{"formula": "added oxygen atom in amorphous W2C", "case": "in one cell, at the highest saddle of the easiest endless path, with nearby atoms W 1.95, W 1.99, W 2.07, W 2.38, W 2.47 Å away, without zero-point energy", "xc": "RPBE on rescaled r2SCAN geometries", "remark": "not checked against measurements; for H in metallic glasses such barriers are mostly above the measured ones; a learned potential made the glass", "permeation activation energy E_P per atom relative to O2 gas in its triplet state [eV]": 0.77, "activation energy for diffusion [eV]": 2.12}
{"formula": "an extra H atom in amorphous Pd80Si20", "case": "in one cell, at the highest saddle of the easiest endless path, with nearby atoms Pd 1.74, Pd 1.75, Pd 1.82 Å away, without zero-point energy", "xc": "PBEsol on rescaled r2SCAN geometries", "remark": "the same calculation in r2SCAN missed its lab check on diffusion barriers; for H in metallic glasses such barriers are mostly above the measured ones; a learned potential made the glass", "per-atom activation energy of the permeation coefficient with H2 gas as the reference state [eV]": 0.04, "activation energy for diffusion [eV]": 0.43}
{"formula": "added carbon atom in amorphous Ti42Si8N50", "case": "in one simulation cell, at the highest saddle point of the most favorable long-range diffusion path, 1.99, 2.01 and 2.13 Å from neighboring Ti atoms, excluding zero-point energy", "xc": "PBEsol on rescaled r2SCAN geometries", "remark": "not checked against measurements; for H in metallic glasses such barriers are mostly above the measured ones; a learned potential made the glass", "activation energy of permeation (per atom, from diamond) [eV]": 2.66, "activation energy for diffusion [eV]": 3.77}
{"formula": "added carbon atom in amorphous Ru50Ta50", "case": "in one cell, at the highest saddle of the easiest endless path, with nearby atoms Ru 1.92, Ru 2.05, Ta 2.07, Ta 2.16 Å away, without zero-point energy", "xc": "RPBE on rescaled r2SCAN geometries", "remark": "not checked against measurements; for H in metallic glasses such barriers are mostly above the measured ones; a learned potential made the glass", "activation energy of permeation (per atom, from diamond) [eV]": 1.10, "activation energy for diffusion [eV]": 2.00}
{"formula": "an extra O atom in amorphous Ta2N", "case": "in one cell, at the highest saddle of the easiest endless path, with nearby atoms Ta 1.95, Ta 2.00, Ta 2.00 Å away, without zero-point energy", "xc": "r2SCAN meta-GGA", "remark": "not checked against measurements; for H in metallic glasses such barriers are mostly above the measured ones; a learned potential made the glass", "permeation activation energy E_P per atom relative to O2 gas in its triplet state [eV]": -2.14}
{"formula": "an extra C atom in amorphous TiSi", "case": "in one cell, at the highest saddle of the easiest endless path, with nearby atoms Si 1.89, Ti 1.99, Ti 2.00, Ti 2.08 Å away, without zero-point energy", "xc": "r2SCAN meta-GGA", "remark": "not checked against measurements; for H in metallic glasses such barriers are mostly above the measured ones; a learned potential made the glass", "activation energy of permeation (per atom, from diamond) [eV]": 1.61, "activation energy for diffusion [eV]": 2.24}
{"formula": "an extra Cl atom in amorphous Ta2N", "case": "mean over cells, without zero-point energy", "xc": "r2SCAN meta-GGA", "remark": "not checked against measurements; a saddle's energy may be too low, if the glass itself settled; an unconverged hop may be higher; a cell of the glass isn't fully settled; for H in metallic glasses such barriers are mostly above the measured ones; a learned potential made the glass", "per-atom activation energy of the permeation coefficient with Cl2 gas as the reference state [eV]": 2.79}
{"formula": "added fluorine atom in amorphous MoN", "case": "in one cell, at the highest saddle of the easiest endless path, with nearby atoms Mo 2.06, Mo 2.07, Mo 2.14, N 2.21, N 2.23, N 2.33, Mo 2.51 Å away, without zero-point energy", "xc": "r2SCAN meta-GGA", "remark": "not checked against measurements; for H in metallic glasses such barriers are mostly above the measured ones; a learned potential made the glass", "per-atom activation energy of the permeation coefficient with F2 gas as the reference state [eV]": -0.50}